DFT results

F-terminated bixbyite Y2O3(111) (3.1 F nm⁻²), ligand transfer F* + Hacac → acac* + HF, which hands acac to a top Y atom (originally bonded to 3 O and 3 F), lateral cell area of 1.94 nm² by r2SCAN+rVV10 (remark: the ligand ends on another atom) → O···Y distance in the product between the atoms meant to bond 4.08 angstrom